Computed values

* SiH$_{2}$Cl$_{2}$ adsorbed on (100)-oriented, Co/Si-terminated CoSi after prior adsorption of 3.4 CO per nm², 1.17 nm² cell: rev-vdW-DF2 shortest adsorbate-to-substrate Cl–Co bond distance 2.33 Å, shortest adsorbate-to-substrate Si–Co bond distance 2.22 Å, shortest adsorbate-to-substrate H–Co bond distance 1.52 Å, longest Cl-Si bond length in the adsorbate 2.28 Å, longest Si-H bond length in the adsorbate 1.89 Å